Simulation summary

Crystal, Space group, System, Theory, Remark, Result
MgSn4ZnO6, -, "neutral Sn vacancy (site 1 of 4) in a sheet, 36-atom cell", HSE03, -, computed largest energy gap near the Fermi level 1.621 eV; computed HOMO-LUMO energy gap ΔEHL 1.318 eV; net μ_spin per cell 2 μB; highest spin moment of any atom 0.115 μB
MgO2, Pa-3, "(110) surface, 6.8 Å film", DFT (PBEsol), -, E_surf 1.8 J m⁻²
Ti3Pd, Pm-3n, "Nb substituting for Ti, 1 in 24", hybrid DFT (HSE06), -, electronic DOS in a window of about ±0.4 eV centered on the Fermi energy 0.835 states/eV per atom
(1 0 1) VCu2 surface, I4/mmm, film thickness 9.8 Å, PET-OMat-S (machine-learned potential), -, E_surf 2.0 J m⁻²
(0 0 1) Sc3Hf2N4 surface, C2/m, film thickness 6.7 Å, DFT (r2SCAN), -, E_surf 2.2 J m⁻²
Rb2PBr5, -, "slab model of the (100) surface, thickness: approx. 12 Å, indexing: ordered cell, substitution: Cl for outermost Br", DFT (LDA), -, computed minimum direct energy gap 2.123 eV
tetragonal ZnV2O4, -, "Ge_Zn defect, 1 in every 4 substituted", HSEsol, not the ground state, electronic DOS in a window of about ±0.4 eV centered on the Fermi energy 0.014 states/eV per atom; net μ_spin per cell 16 μB; highest spin moment of any atom 1.647 μB
MgLa2Zn3In4, C222, "Ge_In defect (site 2 of 3), 1 in every 12 substituted", hybrid DFT (HSE06), -, electronic DOS in a window of about ±0.4 eV centered on the Fermi energy 0.274 states/eV per atom
AuSn3Sb, P21/c, "(100) surface, 9.6 Å film", WC, -, electronic DOS in a window of about ±0.2 eV centered on the Fermi energy 0.490 states/eV per atom
(0 0 1) Ti3SiC surface, Pnma, film thickness 11.8 Å, r2SCAN+D3(BJ)-ATM, -, E_surf 2.8 J m⁻²
IrPdCuGa, F-43m, "(110) surface, 4.2 Å film", hybrid DFT (HSE06), doubtful: it includes the strain energy of another functional's geometry, E_surf 1.7 J m⁻²
Cs6Na3Ir3OCl17, P1, -, optPBE-vdW, -, highest spin moment of any atom 0.416 μB
In3GaSe3S, R3m, -, r2SCAN+D4, -, computed largest energy gap near the Fermi level 0.908 eV; computed HOMO-LUMO energy gap ΔEHL 0.908 eV
RbSe, P-62m, -, DFT (PBEsol), -, second-order elastic constant C44 9.15 GPa; ν (Hill average) 0.285; vL (polycrystal) 2.623 km/s; vt (polycrystal) 1.437 km/s; Debye temperature (elastic) 142.6 K
Sr2PtNiO6, R-3, "v_Sr[0] defect, 40-atom cell, μi = μi(pure element)", DFT (PBEsol), -, E_form 7.9 eV
Mg3Cd3Zn2Se8, P-4, "Hg_Cd defect (site 2 of 2), 1 in every 6 substituted", DFT (r2SCAN), -, substitution energy 1.0 eV
Hf3Si, Pm-3m, -, DFT (r2SCAN), -, electronic DOS in a window of about ±0.2 eV centered on the Fermi energy 0.749 states/eV per atom; Fermi velocity averaged over the Fermi surface 4.064 10⁵ m/s
SrMg5Se2S4, C2, -, hybrid DFT (HSE06), -, computed electronic band gap 3.6 eV
thortveitite-type Sc2Ge2O7, C2/m, "Sn substituting for Sc, 1 in 6", r2SCAN+rVV10, -, substitution energy 6.7 eV
Be2CdZn2Se5, R3m, "Be_i[0] defect, 40-atom cell, μi = μi(pure element)", PET-MAD-S 1.6+D3(BJ) (machine-learned potential), -, E_form 2.3 eV
Cu3VSe2Te2, Cmm2, "neutral antisite vanadium on the Te sublattice, 32 atoms per supercell", DFT (r2SCAN), -, net μ_spin per cell 5 μB; highest spin moment of any atom 3.078 μB
W2RuSe4, P-1, -, DFT (PBEsol), -, volume per atom 21 Å³/atom
(1 0 0) Ti2ZnSn surface, I4/mmm, film thickness 6.0 Å, DFT (PBEsol), -, electron work function 4.1 eV
KZrTe2, R3m, "Sb substituting for Te (site 2 of 2), 1 in 14", optB88-vdW, -, electronic DOS in a window of about ±0.4 eV centered on the Fermi energy 0.551 states/eV per atom